Formula, Symmetry, System, Functional, Remark, Result
Nb3MoO8, No. 8, -, r2SCAN, -, ΔEf -2.53 eV per atom
ErPt2Si2, I4/mmm, "(001) surface, ending in half a plane of Er over Si", r2SCAN, -, mean of the two principal surface stresses (tension positive) -0.5 N/m
beta-gallia, No. 12, oxygen–gallium divacancy (V_O–V_Ga), HSE06, v_Ga–v_O can rearrange into a lower defect; v_Ga can rearrange into a lower defect, complex binding energy for V_Ga[−3] + V_O[+2] -> (V_Ga–V_O)[−1] (positive if bound) 3.54 eV
TlReOCl4, C2/m, -, r²SCAN+rVV10, -, closest Re–O contact distance 1.86 Å; closest Re–Cl contact distance 2.34 Å; closest Tl–Cl contact distance 3.17 Å